Calculated properties

At the PBEsol level, ordered Sn0.25Ge0.5Si0.25Te0.5S1.5 (P1, #1) shows a CBM effective mass of 0.59 m0. At the PBEsol level, CsBi2F7 (Cmmm, #65) shows a CBM effective mass of 0.58 m0. According to HSE06+D3, an isolated sheet of HfPt3S8 (C2/m, #12) (1-layer) has a CBM effective mass of 0.33 m0. At the PBEsol level, In2HfSiO7 (Cm, #8) shows a CBM effective mass of 0.41 m0. According to r2SCAN, BaMgGe (Pnma, #62) (remark: doubtful: the gap is so narrow that the bands may be inverted) has a CBM effective mass of 0.46 m0. According to LDA, NbSe2Cl2 (P-1, #2) has a CBM effective mass of 1.20 m0. At the r2SCAN level, BaRa3F8 (Pm-3m, #221) shows a CBM effective mass of 0.46 m0. At the OFR2 level, SrSn2Se3 (P-3m1) shows a CBM effective mass of 0.19 m0. At the PBEsol level, InGaF6 (R-3) shows a CBM effective mass of 0.50 m0. At the HLE16 level, CuNb2O6 (P-1, #2) (remark: not the ground state; doubtful) shows a CBM effective mass of 1.73 m0. According to HISS, RbTlCdSe2 (C2/m, #12) has a CBM effective mass of 0.56 m0. At the HSE12+SOC level, an isolated sheet of CaMgSbI (R-3m, #166) (2 ML) shows a CBM effective mass of 0.25 m0. According to LDA, an isolated sheet of PbMn2Br6 (C2/m, #12) (1-layer) has a CBM effective mass of 1.33 m0. At the rVV10 level, an isolated sheet of AsSe2 (C2/m, #12) (3 ML) shows a CBM effective mass of 0.26 m0. At the LDA level, BiNO4 (Aem2) shows a CBM effective mass of 0.75 m0. At the HSE06 level, Ba4Zn4P2BiSbO2 (P1) shows a CBM effective mass of 0.27 m0. According to LDA, Cs2KRhCl6 (Fm-3m, #225) has a CBM effective mass of 0.83 m0. According to HSE06, Cs2N3Cl (P4/mbm, #127) has a CBM effective mass of 0.67 m0. According to r2SCAN+D3(BJ), Mg2VI6 (C2/m, #12) (remark: doubtful) has a CBM effective mass of 1.95 m0. At the r2SCAN level, AuCuSeS3 (P21/m) shows a CBM effective mass of 0.82 m0. According to PBEsol, HfTi2SiC4 (P3m1) has a CBM effective mass of 0.60 m0. At the PBEsol level, AgSbS2 (P2/c, #13) shows a CBM effective mass of 0.31 m0. At the r2SCAN+rVV10 level, ordered AlTeBr0.25Cl0.25I0.5 (P1, #1) shows a CBM effective mass of 0.39 m0. At the mTASK level, NbS2H (R3m, #160) shows a CBM effective mass of 0.75 m0. At the HISS level, SrSnS2 (Pmn21, #31) shows a CBM effective mass of 0.21 m0. According to mTASK, Al5AsP3Sb (Cm) (remark: doubtful) has a CBM effective mass of 0.34 m0. At the MVS level, AgBC4P2N2 (Cmm2, #35) shows a CBM effective mass of 2.45 m0. According to PBEsol, CaZrO3 (R-3, #148) has a CBM effective mass of 1.82 m0. According to vdW-DF-C09, demicheleite-(Cl) (BiSCl) has a CBM effective mass of 0.99 m0. At the HSEsol level, Mg3S2Se (Cm, #8) shows a CBM effective mass of 0.24 m0. At the r2SCAN level, LiAuH2 (R-3m, #166) shows a CBM effective mass of 0.11 m0. At the PBEsol level, Rb2TeSe2 (Cmc21, #36) shows a CBM effective mass of 0.56 m0.